Computed values

| Crystal | Symmetry | Functional | Result |
|---|---|---|---|
| rhombohedral Cs<sub>4</sub>K<sub>3</sub>BaCl<sub>8</sub> | R-3m | r2SCAN+rVV10 | Cs 5p PDOS per atom integrated over occupied states 5.9; normalized first moment of the occupied Cs 5p projected density of states about E<sub>F</sub> -11.70 eV; K 3p PDOS per atom integrated over occupied states 5.9; normalized first moment of the occupied K 3p projected density of states about E<sub>F</sub> -16.64 eV; Ba 5p PDOS per atom integrated over occupied states 5.7; normalized first moment of the occupied Ba 5p projected density of states about E<sub>F</sub> -15.91 eV |
| rhombohedral CoPt<sub>3</sub>Sb<sub>8</sub> | R-3 | DFT-r2SCAN | Co 3d PDOS per atom integrated over occupied states 8.0; normalized first moment of the occupied Co 3d projected density of states about E<sub>F</sub> -1.37 eV; Pt 5d PDOS per atom integrated over occupied states 9.0; normalized first moment of the occupied Pt 5d projected density of states about E<sub>F</sub> -3.69 eV; Sb 5s PDOS per atom integrated over occupied states 1.7; normalized first moment of the occupied Sb 5s projected density of states about E<sub>F</sub> -9.16 eV |
| monoclinic Ca<sub>8</sub>InSn<sub>2</sub> | C2/m | DFT-r2SCAN | In 5s PDOS per atom integrated over occupied states 1.6; normalized first moment of the occupied In 5s projected density of states about E<sub>F</sub> -5.54 eV; In 5p PDOS per atom integrated over occupied states 3.8; normalized first moment of the occupied In 5p projected density of states about E<sub>F</sub> -1.40 eV; Sn 5s PDOS per atom integrated over occupied states 1.7; normalized first moment of the occupied Sn 5s projected density of states about E<sub>F</sub> -7.52 eV |
| orthorhombic Sr<sub>3</sub>In<sub>4</sub>Bi<sub>4</sub> | Immm | r2SCAN+rVV10 | In 5s PDOS per atom integrated over occupied states 1.4; normalized first moment of the occupied In 5s projected density of states about E<sub>F</sub> -4.98 eV; In 5p PDOS per atom integrated over occupied states 1.9; Bi 6s PDOS per atom integrated over occupied states 1.8; normalized first moment of the occupied Bi 6s projected density of states about E<sub>F</sub> -10.85 eV; Bi 6p PDOS per atom integrated over occupied states 3.9 |
| inverse spinel nickel aluminum oxide | Imma | r2SCAN+U | Ni 3d PDOS per atom integrated over occupied states 8.2; VBM-referenced center of mass of the occupied Ni 3d partial DOS -2.59 eV; Al 3p PDOS per atom integrated over occupied states 0.7; VBM-referenced center of mass of the occupied Al 3p partial DOS -5.15 eV; O 2p PDOS per atom integrated over occupied states 5.2; VBM-referenced center of mass of the occupied O 2p partial DOS -3.92 eV |
| PrP5 | P21/m | DFT-r2SCAN | Pr 5d PDOS per atom integrated over occupied states 1.9; VBM-referenced center of mass of the occupied Pr 5d partial DOS -2.91 eV; P 3p PDOS per atom integrated over occupied states 3.5; VBM-referenced center of mass of the occupied P 3p partial DOS -3.92 eV |
| trigonal Bi<sub>2</sub>FeO<sub>6</sub> | P321 | r2SCAN+U | Bi 6s PDOS per atom integrated over occupied states 1.3; normalized first moment of the occupied Bi 6s projected density of states about E<sub>F</sub> -9.45 eV; Bi 6p PDOS per atom integrated over occupied states 1.1; normalized first moment of the occupied Bi 6p projected density of states about E<sub>F</sub> -4.90 eV; Fe 3d PDOS per atom integrated over occupied states 5.6; normalized first moment of the occupied Fe 3d projected density of states about E<sub>F</sub> -6.26 eV |
| orthorhombic Tl<sub>5</sub>AsS<sub>4</sub>Cl<sub>2</sub> | Amm2 | r2SCAN+rVV10 | S 3p PDOS per atom integrated over occupied states 4.5; VBM-referenced center of mass of the occupied S 3p partial DOS -2.31 eV; Cl 3p PDOS per atom integrated over occupied states 5.4; VBM-referenced center of mass of the occupied Cl 3p partial DOS -2.45 eV |